Calculated properties

[r²SCAN] La2Ir4AgGe3 in P-4m2: elastic constant (C11) = 209 GPa, elastic constant (C12) = 125 GPa, elastic constant (C13) = 129 GPa, elastic constant (C33) = 215 GPa, elastic constant (C44) = 47.3 GPa, elastic constant (C66) = 55.4 GPa
[r²SCAN] Sc6NiSb2 in P-62m: elastic constant (C11) = 143 GPa, elastic constant (C12) = 50.5 GPa, elastic constant (C13) = 53.6 GPa, elastic constant (C33) = 111 GPa, elastic constant (C44) = 56.0 GPa
[r²SCAN] schreibersite (Fe2NiP): elastic constant (C11) = 260 GPa, elastic constant (C12) = 166 GPa, elastic constant (C13) = 119 GPa, elastic constant (C33) = 297 GPa, elastic constant (C44) = 78.3 GPa, elastic constant (C66) = 79.5 GPa
[r²SCAN] La3Al4Ge2 in C2/m: elastic constant (C44) = 59.7 GPa, elastic constant (C55) = 46.2 GPa, elastic constant (C66) = 60.9 GPa, elastic constant (C15) = -18.6 GPa, elastic constant (C25) = -2.4 GPa, elastic constant (C35) = -14.4 GPa
[r²SCAN+rVV10] Sr11InP9 in Iba2: elastic constant (C44) = 33.3 GPa, elastic constant (C55) = 32.1 GPa, elastic constant (C66) = 32.2 GPa
[r²SCAN+rVV10] BaMg2P2 in P-3m1: elastic constant (C11) = 106 GPa, elastic constant (C12) = 30.5 GPa, elastic constant (C13) = 30.0 GPa, elastic constant (C33) = 112 GPa, elastic constant (C44) = 47.7 GPa, elastic constant (C14) = 7.6 GPa
[r²SCAN] Y3IrPd2 in Cmmm: elastic constant (C11) = 158 GPa, elastic constant (C12) = 86.9 GPa, elastic constant (C13) = 80.6 GPa, elastic constant (C22) = 159 GPa, elastic constant (C23) = 80.3 GPa, elastic constant (C33) = 160 GPa
[r²SCAN] PtCuAl3 in P2_1/m: elastic constant (C44) = 54.2 GPa, elastic constant (C55) = 55.0 GPa, elastic constant (C66) = 42.8 GPa, elastic constant (C15) = 3.0 GPa, elastic constant (C25) = 11.6 GPa, elastic constant (C35) = -6.4 GPa
[r²SCAN] TaNb2Mn8Al in P3m1: elastic constant (C11) = 219 GPa, elastic constant (C12) = 17.4 GPa, elastic constant (C13) = 40.4 GPa, elastic constant (C33) = 260 GPa, elastic constant (C44) = 84.6 GPa, elastic constant (C14) = -2.8 GPa
[r²SCAN] Y8Al in I4/mmm: elastic constant (C11) = 73.5 GPa, elastic constant (C12) = 13.4 GPa, elastic constant (C13) = 33.4 GPa, elastic constant (C33) = 55.9 GPa, elastic constant (C44) = 33.1 GPa, elastic constant (C66) = 15.3 GPa
[r²SCAN] V4Mo3Cr2 in C2/m: elastic constant (C44) = 126 GPa, elastic constant (C55) = 48.7 GPa, elastic constant (C66) = 53.7 GPa, elastic constant (C15) = -10.2 GPa, elastic constant (C25) = 11.8 GPa, elastic constant (C35) = -13.9 GPa
[r²SCAN] Sr2Ag2Au in C2/m: elastic constant (C46) = 1.3 GPa
[r²SCAN] NiPtCuGa in Pmmm: elastic constant (C11) = 267 GPa, elastic constant (C12) = 170 GPa, elastic constant (C13) = 170 GPa, elastic constant (C22) = 275 GPa, elastic constant (C23) = 145 GPa, elastic constant (C33) = 287 GPa
[r²SCAN] WZnAl2 in I4/mmm: elastic constant (C11) = 281 GPa, elastic constant (C12) = 145 GPa, elastic constant (C13) = 69.6 GPa, elastic constant (C33) = 357 GPa, elastic constant (C44) = 118 GPa, elastic constant (C66) = 183 GPa
[r²SCAN] VO(AsO4) in P2_1/c: elastic constant (C11) = 212 GPa, elastic constant (C12) = 7.9 GPa, elastic constant (C13) = 8.9 GPa, elastic constant (C22) = 39.2 GPa, elastic constant (C23) = 18.2 GPa, elastic constant (C33) = 203 GPa
[r²SCAN+rVV10] SrLa4Sb5 in Immm: elastic constant (C11) = 80.5 GPa, elastic constant (C12) = 18.2 GPa, elastic constant (C13) = 56.1 GPa, elastic constant (C22) = 121 GPa, elastic constant (C23) = 17.7 GPa, elastic constant (C33) = 79.7 GPa